Simulation summary

1. C6H4Cl2MnN2 (space group No. 14): r2SCAN+rVV10 site-averaged Mn spin moment (incl. induced contributions) 5 Bohr magnetons
2. Ca2Ag3Zn (space group Fmmm): r2SCAN meta-GGA bare plasma frequency ωpl 5.52 eV, Fermi-surface rms average of vF 7.42 ×10⁵ m/s, ρ·λ 12.8 ×10⁻¹⁶ Ω m², minimum unscreened plasma frequency 5.00 eV, maximum plasma frequency 5.91 eV, resistivity × MFP along the best axis 11.1 ×10⁻¹⁶ Ω m²
3. As2SY3 (space group No. 164): r2SCAN meta-GGA lightness in the CIE L*a*b* color space 58, a* 0.00, colour coordinate b* -9, chroma in the CIE L*a*b* colour space 9
4. Al2Ba3P4 (space group No. 62): r2SCAN+rVV10 Ba 5p orbital occupancy per atom 6.0, VBM-referenced center of mass of the occupied Ba 5p partial DOS -13.10 eV, Al 3p orbital occupancy per atom 1.9, P 3p orbital occupancy per atom 4.5, VBM-referenced center of mass of the occupied P 3p partial DOS -1.71 eV